According to MACE-MPA-0 (machine-learned potential), Hg4SnSe5 (space group #139) has an isotropic shear modulus μ (Hill approximation) of 17.11 GPa, a VRH Young's modulus of 46.03 GPa, a stiffness matrix element C11 of 86.22 GPa, a stiffness matrix element C12 of 48.57 GPa, a stiffness matrix element C13 of 36.69 GPa and a stiffness matrix element C33 of 52.42 GPa.